1. K3Sr2RuO6 (C2/m): HSE calculated E_gap 3.06 eV
2. FeNpO4 (P21/c): r²SCAN+U calculated E_gap 0.76 eV
3. PbNiMo2O8 (P-3m1): HSE calculated E_gap 4.47 eV
4. Mo3Al2Si4 (C2): r²SCAN calculated E_gap 0.00 eV
5. K2HfBr2Cl4 (C2/m): HSE calculated E_gap 5.05 eV
6. EuAtCl (Pnma): HSE calculated E_gap 3.19 eV
7. ramsayite (Na2Ti2Si2O9): r²SCAN calculated E_gap 3.83 eV
8. Sr3InO (C2/m): HSE calculated E_gap 0.00 eV
9. Pd9PtAu2 (P4/mmm): HSE calculated E_gap 0.00 eV
10. Ir2PdZn8 (Immm): r²SCAN calculated E_gap 0.00 eV
11. C5H11Cl3GaN (P-1): r²SCAN+rVV10 calculated E_gap 5.67 eV
12. BaSrO2 (P4/mmm): GW (G₀W₀@r²SCAN) calculated E_gap 4.21 eV
13. Ca3RhCu3 (C2/m): r²SCAN calculated E_gap 0.00 eV
14. CsTlSO4 (Cmcm): HSE calculated E_gap 4.53 eV
15. K2IrH2F8 (P2_1/c): HSE calculated E_gap 2.44 eV
16. K2PaNpSe4 (P2/m): HSE calculated E_gap 0.00 eV